## monoclinic CsGeFBr2 (space group P21/m)
HSE06 results
formation energy: -1.65 eV/atom